Q: What does r²SCAN+U give for EuNiIr [Imma]?
A: The ΔE(2+ → 3+) is 0.09 eV per ion and the volume reduction of the trivalent state relative to the divalent state is 3.3 %.

Task: estimate the r²SCAN+U result for Eu2NBr [P63/mmc].
Answer: ΔE(2+ → 3+) 0.85 eV per ion and volume reduction of the trivalent state relative to the divalent state 10.0 %

Task: estimate the r²SCAN+U result for In2Eu3C2 [I4/mmm].
Answer: ΔE(2+ → 3+) 0.68 eV per ion and volume reduction of the trivalent state relative to the divalent state 13.9 %

Q: What does r²SCAN+U give for Al2IrEu [Cmcm]?
A: The ΔE(2+ → 3+) is 0.40 eV per ion and the volume reduction of the trivalent state relative to the divalent state is 8.7 %.

Q: What does r²SCAN+U give for EuZrN2 [R-3m]?
A: The ΔE(2+ → 3+) is -0.06 eV per ion and the volume reduction of the trivalent state relative to the divalent state is 4.7 %.